DFT results

Q: What does optB88-vdW//rev-vdW-DF2 give for Si3H8 adsorbed on Si-terminated tetragonal MoSi2(112) precovered with 4.0 PF3 per nm² (in-plane cell area 1.24 nm²) (remark: the same calculation in rev-vdW-DF2 missed its lab check on clean surfaces; the surface itself rearranges; the layer rearranges into a lower form than its reference; an adsorbed state may be short-lived; the layer has a lower arrangement that the search missed; the search may have missed a lower arrangement of the layer)?
A: The adsorption energy (negative if bound) is -0.69 eV and the change in adsorption energy from the clean surface (positive if weaker) is -0.05 eV.